Simulation summary

Compound & Space group & System & expt. & Functional & Remark & Result \\
\hline
Zr$_{7}$V(P$_{2}$O$_{7}$)$_{8}$ & No. 2 & - & - & PBE0 & - & calculated band gap E$_{g}$ 3.91 eV \\
CuCd$_{2}$GaSeS$_{3}$ & No. 8 & - & - & r2SCAN & - & electronic part of the relative permittivity at the r²SCAN level 6.93 \\
HgZn8Fe3(PO4)8 & P-1 & - & - & r²SCAN+U & the magnetic order is undecided & net spin moment 0.23 μB/atom \\
Li$_{2}$CoW$_{2}$O$_{8}$ & No. 2 & - & - & r²SCAN+U & - & crystal density 6.95 g/cm^3; energy relative to competing phases -9 meV per atom \\
CsSrI$_{3}$ & No. 63 & (010) surface plane & - & r2SCAN & - & surface energy σ 0.20 J m-2 \\
pyrite-type CoPS & - & - & CoPS (pyrite-type derivative, tetragonal): band gap 0.4 eV (298 K) & r²SCAN+rVV10 & - & calculated band gap E$_{g}$ 1.43 eV \\
Hf$_{2}$B$_{3}$ & No. 63 & Al at an interstitial site & - & r2SCAN & - & net cell magnetic moment change ΔM for one added Al atom 0.00 Bohr magnetons \\
BiSb$_{2}$Se$_{4}$ & No. 63 & - & - & HSE06 with spin-orbit coupling & - & calculated band gap E$_{g}$ 0.00 eV \\
Al$_{4}$SnC$_{4}$ & No. 186 & - & - & r²SCAN+rVV10 & - & net spin moment 0.00 μB/atom \\
CdInON & Pca21 & - & - & r2SCAN & - & compression modulus 121 GPa \\
Sr$_{3}$Al$_{2}$O$_{6}$ & No. 15 & - & - & r2SCAN & - & electronic part of the relative permittivity at the r²SCAN level 3.16 \\
L21 YPd$_{2}$Sn & - & (110) surface plane & - & PBEsol & - & surface energy σ 1.12 J m-2 \\
Ba7Pb(O2)8 & I4mm & (001) surface & - & r2SCAN & - & surface energy σ 0.34 J m-2 \\
CdZn$_{2}$S$_{3}$ & No. 36 & neutral Zn vacancy & - & r2SCAN & - & net magnetic moment of the vacancy supercell relative to the pristine supercell 0.00 Bohr magnetons \\
Ag$_{2}$Al$_{2}$Se$_{3}$S & No. 5 & Cr incorporated on the Al sublattice & - & the study of a defect (r²SCAN, against HSE06's band edges) & - & ΔH$_{f}$ of the defect at E$_{F}$ = E$_{VBM}$ + E$_{g}$/2 in its most favorable growth limit 1.19 eV; formation energy of the defect on its preferred site (Fermi level at midgap, most favourable chemical potentials) 1.19 eV \\
Zr$_{3}$B$_{4}$ & No. 71 & (001) surface plane & - & r2SCAN & on (001), nearest to Zr & r2SCAN activation energy for H$_{2}$ dissociation from the gas phase 0.03 eV \\